Simulation summary

TiTaFeCo intermetallic (No. 216), (110) face, 6.3 Å film by r2SCAN meta-GGA (remark: doubtful) → total magnetic moment per atom 0.26 Bohr magnetons per atom
NbMoSe4 (C2/m) by DFT-LDA → density of electronic states g(E) within roughly 0.4 eV on either side of the Fermi level 0.571 states/eV per atom
CdZn2Te3 (cadmium zinc telluride) (No. 44), (010) face, 13.2 Å film by HSE06 hybrid DFT → average nearest-neighbor distance 2.656 Å, separation of the film's two opposite outermost atomic planes 11.67 Å, minimum interatomic distance 2.604 Å
HfPd9Zn2 intermetallic (No. 123), Ag substituting for Pd (Ag_Pd) (site 2 of 4), 1 in 36 by HSE12s → density of electronic states g(E) within roughly 0.4 eV on either side of the Fermi level 0.535 states/eV per atom
WMoS2Te2 (P21/m), P substituting for S (next to 3 W), 1 in 8 by HISS → density of electronic states g(E) within roughly 0.4 eV on either side of the Fermi level 0.238 states/eV per atom
GaNbO4 (gallium niobium oxide) (No. 13), (010) face, 16.7 Å film by r²SCAN+D3(BJ)-ATM → surface formation energy 1.39 J/m2
CsVI3 (cesium vanadium iodide) (No. 194), neutral interstitial vanadium, 30-atom cell by r²SCAN+D3(BJ) (remark: not the ground state) → theoretical largest Eg near the Fermi energy 0.627 eV, theoretical energy of the lowest unoccupied state relative to the highest occupied state 0.627 eV
B2 PdAl (No. 221), Sb substituting for Pd (Sb_Pd), 1 in 16 by r2SCAN meta-GGA → density of electronic states g(E) within roughly 0.4 eV on either side of the Fermi level 0.270 states/eV per atom
FrLiZnPo2 (No. 119), (100) face, 6.8 Å film by r2SCAN meta-GGA → ionization energy 3.95 eV
InAl2BP4 (No. 38) by DFT (PBEsol) → Debye characteristic temperature from elastic data 472.4 K
Mn2Cl2BrI (No. 8), neutral I vacancy (V_I), 24-atom cell by HSE06 hybrid DFT → net μ_spin per cell 1 μB, largest on-site spin moment 4.629 μB
SnO (tin oxide) (No. 29), 2D sheet, 1 layer by r²SCAN+rVV10 → theoretical smallest valence-to-conduction band gap at the same k-point 3.250 eV; vs measured: bulk SnO (P4/nmm): smallest direct gap 2.27 eV
TiAl2 (I41/amd), Cr substituting for Al (next to 8 Al and 4 Ti), 1 in 16 by r2SCAN meta-GGA → unit cell dimension a 3.945 Å, c 23.95 Å, doped-site bond distance d_avg, averaged over the 12 nearest neighbours 2.745 Å, per-atom volume change ΔV/V0 -1.109 %
Y3RuGa3Ge2 (yttrium ruthenium gallium germanide) (No. 189), (10-10) face, 17.9 Å film by PET-OMAD-S (machine-learned potential) → surface formation energy 1.21 J/m2
Zr2Ti3Ge4 (zirconium titanium germanide) (No. 14), (010) face, 13.8 Å film by DFT-LDA → work function φ 3.52 eV
InNbO3 (indium niobium oxide), neutral Nb vacancy (V_Nb) in a sheet, 30-atom cell by HSE06 hybrid DFT (remark: doubtful) → EA 4.24 eV
WTi3O8 (tungsten titanium oxide) (No. 71) by r2SCAN meta-GGA → unit cell dimension a 5.927 Å, b-axis length 6.528 Å, c 6.626 Å, D_calc 5.900 g/cc, average nearest-neighbor distance 1.960 Å, minimum interatomic distance 1.939 Å
CuAs3O8 (No. 12), Ni substituting for Cu (Ni_Cu), 1 in 4 by r2SCAN meta-GGA → largest on-site spin moment 1.718 μB
Ra2SrPtO6 (radium strontium platinum oxide) (No. 225) by optB86b-vdW → density of electronic states g(E) within roughly 0.4 eV on either side of the Fermi level 0.666 states/eV per atom
KPtF6 (potassium platinum fluoride) (No. 166) by HSE06 hybrid DFT (remark: doubtful: it includes the strain energy of another functional's geometry) → formation energy -1.70 eV atom⁻¹
damiaoite (PtIn2), Fe substituting for In (Fe_In), 1 in 16 by HSE06 hybrid DFT (remark: doubtful) → net μ_spin per cell 3.176 μB
t-Na3SbS4, neutral H interstitial (H_i), 32-atom cell by HSE06 hybrid DFT → largest atomic shift in the host crystal 0.840 Å
LaCu5 intermetallic (No. 216), neutral Cu vacancy (V_Cu) (6-fold site), 24-atom cell by r2SCAN meta-GGA → mean radial shift ⟨Δr⟩ of the defect's first neighbours (negative if inward) 0.102 Å, largest atomic shift in the host crystal 0.236 Å
hexagonal delafossite YCuO2, Br substituting for O (Br_O), 1 in 16 by DSH → theoretical energy of the lowest unoccupied state relative to the highest occupied state 2.148 eV, net μ_spin per cell 1 μB, largest on-site spin moment 0.392 μB
Ag2PdSn (P-6m2), Cd substituting for Pd, 1 in 9 by r²SCAN+SOC (remark: doubtful) → density of electronic states g(E) within roughly 0.4 eV on either side of the Fermi level 0.431 states/eV per atom
CdTe (cadmium telluride), Ta substituting for Cd (Ta_Cd), 1 in 16 by HSE06 hybrid DFT → net μ_spin per cell 3 μB, largest on-site spin moment 1.321 μB
WMo2Ru5 intermetallic (No. 42) by HSE06 hybrid DFT → density of electronic states g(E) within roughly 0.4 eV on either side of the Fermi level 0.565 states/eV per atom
Cd2HgZn3S6 (cadmium mercury zinc sulfide) (No. 6), neutral interstitial Hg (Hg_i), 24-atom cell, from the pure elements by BEEF-vdW (remark: doubtful: it includes the strain energy of another functional's geometry) → energy of formation 3.49 eV
NaInP (sodium indium phosphide) (No. 12), neutral Na vacancy (V_Na), 36-atom cell, from the pure elements by DFT (PBEsol) → energy of formation 1.38 eV
Pd8AuIn2 intermetallic (No. 12), (001) face, 18.1 Å film by HSE06 hybrid DFT → theoretical energy band gap 0.00 eV
CuAl2-type Ta2Ni, Sn substituting for Ta (Sn_Ta), 1 in 16 by r2SCAN meta-GGA → density of electronic states g(E) within roughly 0.4 eV on either side of the Fermi level 0.822 states/eV per atom
Pb7S2Se5 (C2/m), neutral Se vacancy (site 1 of 3), 42-atom cell, from the pure elements by PET-OMAD-S (machine-learned potential) → energy of formation 2.10 eV